{"formula": "Ga₂Co₃Mn", "sg": "Cmmm", "xc": "r2SCAN, for the best-conducting or the mean polarisation", "remark": "above a zero of ε1 at 0.76 eV that is too damped to count", "lowest plasmon energy (best-conducting or mean polarization) [eV]": 16.37}
{"formula": "GaZn₂Hf", "sg": "P4/mmm", "xc": "r2SCAN+rVV10, for the best-conducting or the mean polarisation", "remark": "above a zero of ε1 at 1.49 eV that is too damped to count", "lowest plasmon energy (best-conducting or mean polarization) [eV]": 14.78}
{"formula": "Zr21S8", "sg": "I4/m", "xc": "r2SCAN, for the best-conducting or the mean polarisation", "remark": "above a zero of ε1 at 2.25 eV that is too damped to count", "lowest plasmon energy (best-conducting or mean polarization) [eV]": 18.57}
{"formula": "Ba₂NaO", "sg": "Cmme", "case": "wavelength: 555, thickness: 200", "xc": "PBEsol, for the best-conducting or the mean polarisation", "lowest plasmon energy (best-conducting or mean polarization) [eV]": 2.93}
{"formula": "Co₃U₂Si", "sg": "P6₃/mmc", "xc": "r2SCAN, for the best-conducting or the mean polarisation", "remark": "above a zero of ε1 at 0.72 eV that is too damped to count", "lowest plasmon energy (best-conducting or mean polarization) [eV]": 17.78}
{"formula": "DyCuSn", "sg": "P63mc", "xc": "r2SCAN, for the best-conducting or the mean polarisation", "remark": "above a zero of ε1 at 0.45 eV that is too damped to count", "lowest plasmon energy (best-conducting or mean polarization) [eV]": 13.99}
{"formula": "ZrCu2Si2", "sg": "I4/mmm", "xc": "r2SCAN, for the best-conducting or the mean polarisation", "remark": "above a zero of ε1 at 0.68 eV that is too damped to count", "lowest plasmon energy (best-conducting or mean polarization) [eV]": 17.94}
{"formula": "Co₇Fe₃", "sg": "C2/m", "xc": "r2SCAN, for the best-conducting or the mean polarisation", "remark": "above a zero of ε1 at 2.46 eV that is too damped to count", "lowest plasmon energy (best-conducting or mean polarization) [eV]": 15.64}
{"formula": "B2 CdCa", "xc": "r2SCAN, for the best-conducting or the mean polarisation", "remark": "above a zero of ε1 at 1.94 eV that is too damped to count", "lowest plasmon energy (best-conducting or mean polarization) [eV]": 8.65}
{"formula": "NiSc₃C₄", "sg": "Immm", "xc": "r2SCAN, for the best-conducting or the mean polarisation", "remark": "above a zero of ε1 at 1.45 eV that is too damped to count", "lowest plasmon energy (best-conducting or mean polarization) [eV]": 13.12}
{"formula": "InPt₂Sr₂", "sg": "C2/c", "xc": "r2SCAN, for the best-conducting or the mean polarisation", "remark": "above a zero of ε1 at 0.30 eV that is too damped to count", "lowest plasmon energy (best-conducting or mean polarization) [eV]": 10.37}
{"formula": "MnFeAl4", "sg": "P4/mmm", "xc": "r2SCAN, for the best-conducting or the mean polarisation", "remark": "above a zero of ε1 at 0.56 eV that is too damped to count", "lowest plasmon energy (best-conducting or mean polarization) [eV]": 18.69}